Simulation summary

DFT (PBE) gives In incorporated on the Ge sublattice (InGe) (site 2 of 2) in α-CaGe₂ (1 in 16) a density of states within about 0.4 eV of the Fermi level of 0.118 states/eV per atom.

DFT (r2SCAN) gives I incorporated on the Te sublattice (ITe) (next to 3 Mo) in WMoTe₄ (#187) (1 in 16) (remark: doubtful: it includes the strain energy of another functional's geometry) a substitution energy of 1.1 eV.

PBE+D3(BJ) predicts that a sheet of HfSSe (P2/m) (3 layers) has an ionization potential of 5.7 eV.

MACE-MPA-0 (machine-learned potential) predicts that a neutral Ta vacancy in Li2TaNbO6 (R3) (40-atom cell, from the pure elements) has a formation energy of 17.3 eV.